Formula  Case  Theory  Remark  Shortest bond from adsorbate Al to surface O [Å]  Largest change in Al-C bond length on adsorption [Å]
AlEt3 adsorbed on α-cristobalite SiO2(101) with 2.4 OSiMe3 and 2.4 OH per nm²  molecular adsorption, coverage 0.61 nm⁻²  r2SCAN+rVV10  distant slab atoms move, so it may depend on the cell's size; one of several forms of this termination  2.00  0.020